First-principles data

Al2CdZnBr8 (P1) by rVV10 (remark: without LO-TO splitting) -> top zone-centre optical mode 419 cm⁻¹
Ag2AuCo (R3m), on the lattice of PtAuAg2 by HSE06 -> net magnetic moment μ 0.49 μB/atom
Sc3InO6 (R-3) by r2SCAN (remark: without LO-TO splitting) -> top zone-centre optical mode 641 cm⁻¹
LaIrSb (I41md) by PBEsol -> bulk modulus K 111 GPa
GaInPSb (P3m1) by LDA -> mean atomic volume 26.1 Å^3/atom
CsRbSiH6 (F-43m) by r2SCAN -> directionally averaged hole effective mass (harmonic mean) 1.806 mₑ, Γ-point frequency of the computational cell's topmost phonon branch 1805 cm⁻¹, energy of mixing ΔE_mix (reference states: Cs2SiH6 and Rb2SiH6, both in space group Fm-3m) 5.494 meV per atom
Ga2Ru4Sc3Hf3 (I4/mmm) by PBEsol -> bulk modulus K 150 GPa
La2Y2PSbBi2 (P2/m) by r2SCAN -> mean atomic volume 31.5 Å^3/atom
cobalt distannide (I4/mcm) by HSE06 (remark: doubtful: it includes the strain energy of another functional's geometry) -> formation energy per atom 0.17 eV atom⁻¹
zincblende SiGe by GFN1-xTB (tight binding) -> mean atomic volume 23.1 Å^3/atom
CaKCsBrI3 (Imm2), on the lattice of CsRbCaBrI3 by MACE-MPA-0 (machine-learned potential) (remark: without LO-TO splitting) -> top zone-centre optical mode 179 cm⁻¹
BiZn3Sr3As2H3 (R3), at 2.5 GPa by PBEsol -> mean atomic volume 18.3 Å^3/atom
AgCuLa4Mg6 (Fmm2) by HSE06 -> DOS near EF (about ±0.4 eV) 0.678 states/eV per atom
NbTaAl2 (Cmmm) by PBEsol+DMFT -> largest long-lived d-shell local moment in the paramagnetic state 0.089 Bohr magnetons, maximum equal-time d-shell moment 1.706 Bohr magnetons, quasiparticle mass renormalization 1.051
RuFeMn2 (Pmm2), at 4 GPa by r2SCAN -> wavenumber of the lowest-lying optical phonon at the Brillouin zone centre (negative if imaginary) 151.8 cm⁻¹
Al2CuNi3 (P4/mmm) by vdW-DF3-opt1 -> mean atomic volume 11.4 Å^3/atom
BaB2GeO6 (R-3), +1.5% uniaxial strain along [0001], other dimensions held by r2SCAN -> energy difference ΔE with respect to the unstrained lattice 0.961 meV per atom, tension-positive uniaxial stress 1.760 GPa
HgBaO2 (P63/mmc) by r²SCAN+D3(BJ)-ATM -> calculated band-gap energy 2.88 eV
In4P2AsSb (P3m1) by PBEsol -> formation energy per atom -0.13 eV atom⁻¹
MgCd2Zn3O6 (P3m1) by PET-MAD-S 1.6 (machine-learned potential) (remark: without LO-TO splitting) -> top zone-centre optical mode 619 cm⁻¹
germanium(IV) oxide (P-3m1) by AFQMC -> cohesive energy (E_coh) 4.869 eV atom⁻¹; vs measured: GeO2 (phase not stated): cohesive energy = 5.01 eV per atom (heats of formation)
PdFe4V (F-43m) by r²SCAN+rVV10 (remark: doubtful) -> calculated band-gap energy 0.00 eV
Pb2Ni2BaO7 (I4/mmm) by r2SCAN (remark: not the ground state) -> net magnetic moment μ 0.33 μB/atom
TlNaCdSnS4 (I-4) by HSE06 (remark: without LO-TO splitting) -> top zone-centre optical mode 354 cm⁻¹
Ag2Sc3In (P4/mmm) by r2SCAN -> cell length a 3.446 Å, unit-cell edge length c 10.49 Å, volumetric mass density 6.204 g cm⁻³, mean distance to the closest neighbouring atom 2.970 Å, Sc–neighbour distance averaged over the 8 closest atoms 3.000 Å
Cu4AuZr (F-43m), -0.8% biaxial strain in the (111) plane by r2SCAN -> wavenumber of the lowest-lying optical phonon at the Brillouin zone centre (negative if imaginary) 106.7 cm⁻¹
MgCdSeTe (I212121) by PBEsol -> formation energy per atom -0.73 eV atom⁻¹
AlGa5N4P2 (P3m1) by BEEF-vdW -> mean atomic volume 14.5 Å^3/atom
InSiTe3 (P-31m), -0.8% uniaxial strain along [1-100] by rVV10 -> mean atomic volume 32.1 Å^3/atom
lanthanum aluminum germanide (I41md) by r2SCAN -> wavenumber of the lowest-lying optical phonon at the Brillouin zone centre (negative if imaginary) 76.37 cm⁻¹
trigonal barium silicide, +1.5% biaxial strain in the (10-10) plane by SevenNet-0 (machine-learned potential) -> wavenumber of the lowest-lying optical phonon at the Brillouin zone centre (negative if imaginary) 89.22 cm⁻¹
CuNi (Pm-3m) by PET-OMat-S (machine-learned potential) -> mean atomic volume 11.2 Å^3/atom